Calculated properties

Calculations on Ba2Ag4Zn3Sn [P-4m2] with r2SCAN yield a reflectance at a wavelength of 450 nm of 70 %, a reflectance at a wavelength of 550 nm of 73 %, a reflectance at a wavelength of 633 nm of 71 % and a reflectance at a wavelength of 650 nm of 73 %. Calculations on CuZn4(TeO3)4Cl2 [P-1] with r2SCAN yield a net spin moment of 0.00 μB per atom.